Computed values

4H-SiC, interstitial W atom (W_{i}), 4H polytype, charge +1, spin 1/2, about C3v symmetry, nucleus: Si with 4 C at 1.86 to 1.89 Å, 4.93 Å from the atom with the most spin, mean of 3 alike by r2SCAN on HSE06 geometries -> Voronoi spin population of the atom 0.003 electrons
Si, Nb on a lattice site (Nb_{Si}), charge 0, spin 1/2, about D2d symmetry, nucleus: Si with 4 Si at 2.35 to 2.36 Å, 4.5 Å from the atom with the most spin, mean of 4 alike by r2SCAN on HSE06 geometries -> Voronoi spin population of the atom 0.003 electrons
monoclinic HfO2 in P21/c, interstitial O, charge +1, spin 1/2, about C1 symmetry, nucleus: O with 1 O at 1.38 Å and 3 Hf at 2.17 to 2.77 Å, part of the defect and with the most spin by r2SCAN on HSE06 geometries -> Voronoi spin population of the atom 0.495 electrons
alpha-quartz SiO2 in P3_221, complex of a C substitutional on O and a C substitutional on O (C_{O}–C_{O}), charge -1, spin 1/2, about C1 symmetry, nucleus: Si with 3 O at 1.62 to 1.64 Å and 1 C at 1.80 Å, 1.8 Å from the atom with the most spin by HSE06 -> Voronoi spin population of the atom 0.027 electrons, integrated s spin density inside the atomic PAW sphere -0.002 electrons, Np↑ − Np↓ in the atom's PAW sphere 0.003 electrons, d-orbital spin population in the atom's PAW sphere 0.008 electrons
β-Si3N4, interstitial O atom (O_{i}), charge -1, spin 1/2, about Cs symmetry, nucleus: Si with 4 N at 1.74 Å, 3.06 Å from the atom with the most spin by PBEsol on HSE06 geometries (remark: this charge is never the stable one) -> Voronoi spin population of the atom 0.000 electrons